r2SCAN+D3(BJ)-ATM run on CuZrF6 (space group C2/m), (001) surface, 8.3 Å film (remark: doubtful: it includes the strain energy of another functional's geometry) finished: surface energy per unit area = 0.3 J/m²
r²SCAN run on rhombohedral Ba2Pd6GaAs (space group R-3m), (11-20) surface, 9.9 Å thick film finished: surface energy per unit area = 1.0 J/m²
GGA-PBEsol run on tetragonal Y2IrSi2 (space group P4/mbm), (100) surface, 9.7 Å thick film finished: surface energy per unit area = 1.7 J/m²
r2SCAN+rVV10 run on monoclinic Fe5Pd7 (space group C2/m), (100) surface, 6.6 Å thick film (remark: doubtful: it includes the strain energy of another functional's geometry) finished: surface energy per unit area = 2.5 J/m²
PET-OMAD-S (machine-learned potential) run on LaAg5Zn7 (space group C2), (100) surface, 4.6 Å film finished: surface energy per unit area = 1.2 J/m²
r²SCAN run on Pd5Sn (space group Cmme), (110) surface, 4.5 Å film finished: surface energy per unit area = 1.4 J/m²
SG4 run on Sr2PdAl (space group R3m), (11-20) surface, 13.1 Å film (remark: doubtful: it includes the strain energy of another functional's geometry) finished: surface energy per unit area = 0.7 J/m²
r2SCAN+D3(BJ)-ATM run on orthorhombic BaSrGe3 (space group Cmcm), (100) surface, 9.7 Å thick film finished: surface energy per unit area = 0.9 J/m²
r²SCAN run on YAuAgIn (space group F-43m), (110) surface, 4.9 Å film finished: surface energy per unit area = 1.0 J/m²
SOGGA run on TiWMoAl (space group F-43m), (110) surface, 8.8 Å film (remark: doubtful: it includes the strain energy of another functional's geometry) finished: surface energy per unit area = 2.5 J/m²
MS0 run on tetragonal La5YAg4 (space group P4/mmm), (110) surface, 10.6 Å thick film (remark: doubtful: it includes the strain energy of another functional's geometry) finished: surface energy per unit area = 0.8 J/m²
vdW-DF3-opt1 run on SrRuPF (space group P4/nmm), (100) surface, 8.0 Å film (remark: doubtful: it includes the strain energy of another functional's geometry) finished: surface energy per unit area = 1.4 J/m²